Computed values

HgCd3STe3 in P3m1, no. 156, -1% uniaxial strain along [11-20] by PET-MAD-S 1.6 (machine-learned potential) -> volume 32.6 Å3/atom